| compound | symmetry | theory | result |
|---|---|---|---|
| Cs8Bi2Te | Immm | r2SCAN+rVV10 shifted to the HSE06 gap | RI (long-wavelength limit) 2.54; high-frequency dielectric constant ε∞ 6.46; 589 nm refractive index 3.01; birefringence in the long-wavelength limit 0.064; birefringence value (Δn) at λ = 589 nm 0.251; direct-transition absorption onset at α = 1 × 10⁴ cm⁻¹ 1.28 eV |
| WRh4Zn3 | P4/mmm | r²SCAN | average volume of tungsten atoms by Bader partitioning 13.4 Å3; average volume of rhodium atoms by Bader partitioning 16.1 Å3; average volume of zinc atoms by Bader partitioning 10.6 Å3 |
| Y2IrPd3In2 | P3m1 | r²SCAN | number of 5s electrons per indium atom in filled states 1.2; occupied In 5s band center relative to the Fermi level -6.11 eV; number of 5p electrons per indium atom in filled states 2.1; occupied In 5p band center relative to the Fermi level -3.04 eV |
| AmF8Y2 | C2/m | r²SCAN | DOS effective mass md* of the conduction band 0.39 mₑ; electron effective density of states (Nc) at 300 K 6.1e+18 cm⁻³; separation between the lowest conduction band and the next one of the same spin 0.78 eV; energy separation to the opposite-spin conduction band minimum 0.26 eV; density of states effective mass of holes 41 mₑ; NV (300 K) 6.6e+21 cm⁻³ |
| Cm(SO4)Cl | P21/c | r²SCAN | mean Bader volume per curium atom 16.9 Å3; average volume of sulfur atoms by Bader partitioning 3.4 Å3; average volume of chlorine atoms by Bader partitioning 26.6 Å3; average volume of oxygen atoms by Bader partitioning 14.1 Å3 |
| C4H12CuN10O8 | P21/c | HSE | maximum magnitude of the atomic-sphere moment μ(Cu) 0.70 μB |
| Mn2O6SbYb | P21/c | r2SCAN+U | highest spin moment in any atom-centred sphere 4.16 μB; avg. spin splitting (VBM − 1 eV to VBM) 0.026 eV; average spin splitting within 1 eV above the conduction band minimum 0.004 eV; relative energy of the lowest-lying non-altermagnetic spin structure (lowest altermagnet taken as zero) 1.1 meV per magnetic atom |
| AlHfSc | I4mm | r²SCAN | lightness in the CIE L*a*b* color space 79; CIE a* 3; b* value 4; C*ab 5 |
| Ir5RuV2 | Pbam | r²SCAN | plasma frequency ωp 4.94 eV; rms Fermi velocity ⟨v_F²⟩^(1/2) 4.71 ×10⁵ m/s; ρ0λ product 10.4 ×10⁻¹⁶ Ω m²; lowest free-carrier plasma energy 4.82 eV; largest principal plasma frequency 5.05 eV; product of resistivity and electron mean free path along the most favourable axis 10.1 ×10⁻¹⁶ Ω m² |
| (NH4)3KCu2Cl8·4H2O | P-4 | r2SCAN+U+rVV10 | magnetic moment 0.05 μB/atom |
| AgS3Tl | Pnma | r2SCAN+rVV10 | VBM-referenced center of mass of the occupied S 3p partial DOS -3.61 eV |
| CuSn3Sr2 | Fmmm | r²SCAN | average volume of strontium atoms by Bader partitioning 21.5 Å3; average volume of copper atoms by Bader partitioning 23.0 Å3; average volume of tin atoms by Bader partitioning 37.3 Å3 |
| AuMg4Pt2 | R-3m | r²SCAN | σ_abs/V for a small spherical nanoparticle in water at λ = 400–700 nm 18 μm²/μm³; σ_abs/V for a small spherical nanoparticle in water at λ = 700–1350 nm 3.6 μm²/μm³ |
| Br5Cs2Sc | I4mm | r2SCAN+rVV10 | effective mass of electrons 5.20 mₑ |
| RuPt2 | Cmcm | r²SCAN | average volume of ruthenium atoms by Bader partitioning 13.1 Å3; average volume of platinum atoms by Bader partitioning 15.5 Å3 |
| GeNb14W | Cmmm | r²SCAN | Fermi-level DOS including spin-orbit effects 1.02 per eV per atom |